hybrid DFT (HSE06) run on ZrRuSi (Cc), neutral ruthenium-on-silicon antisite (next to 6 Ru and 3 Zr), 36-atom supercell (remark: doubtful: the average over energy may be far from the value at the Fermi level itself, and can even change the other way) finished: density of states within about 0.4 eV of the Fermi level = 0.291 states/eV per atom
DFT (r2SCAN) run on Ta3NbNi2Si4 (Cm) finished: density of states within about 0.4 eV of the Fermi level = 0.276 states/eV per atom, shear modulus (Hill average) = 141.6 GPa, Young's modulus (Hill average) = 352.3 GPa, energy of mixing from Nb2NiSi2 and Ta2NiSi2 in the Immm structure = -1.059 meV/atom, Poisson's ratio (Hill average) = 0.243, longitudinal speed of sound in a polycrystal = 6.374 km/s
r2SCAN+SOC run on Ti4GaC2As (P-6m2) finished: density of states within about 0.4 eV of the Fermi level = 0.470 states/eV per atom
HISS run on ZrTa2SiC4 (P3m1), yttrium substituting for zirconium, substituted fraction x = 1/4 finished: density of states within about 0.4 eV of the Fermi level = 0.289 states/eV per atom
DFT (r2SCAN) run on BaRh4Si4 (I4/m) finished: density of states within about 0.4 eV of the Fermi level = 0.324 states/eV per atom
rVV10 run on In4SSe2Te3 (Cm), bromine substituting for tellurium (site 1 of 3), substituted fraction x = 1/9 finished: density of states within about 0.4 eV of the Fermi level = 0.215 states/eV per atom
DFT (PBEsol) run on LaZr2Ir2 (I4/mmm), neutral native iridium interstitial, 25-atom supercell finished: density of states within about 0.4 eV of the Fermi level = 0.694 states/eV per atom
hybrid DFT (HSE06) run on FrAlGe (P4/nmm) (remark: doubtful) finished: density of states within about 0.4 eV of the Fermi level = 0.098 states/eV per atom
DFT (PBEsol) run on Ta3Ir (Pm-3n), Ti substituting for Ta, 1 in 24 finished: density of states within about 0.4 eV of the Fermi level = 0.546 states/eV per atom
DFT (PBEsol) run on NiCu3O6 (Cmmm) finished: density of states within about 0.4 eV of the Fermi level = 0.715 states/eV per atom, spin polarisation near the Fermi level = -5.78 %, largest spin moment on one atom = 0.540 μB
hybrid DFT (HSE06) run on Co5NiAl6 (Immm) finished: density of states within about 0.4 eV of the Fermi level = 0.304 states/eV per atom, spin polarisation near the Fermi level = -5.69 %, largest spin moment on one atom = 1.145 μB
DFT (r2SCAN) run on La3Te4 (I-43d), I substituting for Te, 1 in 16 finished: density of states within about 0.4 eV of the Fermi level = 0.789 states/eV per atom
DFT (PBEsol) run on La2ScIr4Ga3 (C222), Pd substituting for Ir (site 3 of 3), 1 in 12 finished: density of states within about 0.4 eV of the Fermi level = 0.585 states/eV per atom
DFT (LDA) run on Ti2VCN2 (I4/mmm), molybdenum substituting for vanadium, substituted fraction x = 1/5 finished: density of states within about 0.4 eV of the Fermi level = 0.430 states/eV per atom
DFT (r2SCAN) run on Mg4Au3Bi (R-3m) finished: density of states within about 0.4 eV of the Fermi level = 0.276 states/eV per atom
hybrid DFT (HSE06) run on ScAlGe (P4/nmm), neutral aluminum monovacancy, 24-atom supercell finished: density of states within about 0.4 eV of the Fermi level = 0.396 states/eV per atom